DFT results

KSr(BH4)3 [#33] | r2SCAN | single-crystal elastic constant C11 27.7 GPa | single-crystal elastic constant C12 7.0 GPa | single-crystal elastic constant C13 9.2 GPa | single-crystal elastic constant C22 22.5 GPa | single-crystal elastic constant C23 10.0 GPa | single-crystal elastic constant C33 29.0 GPa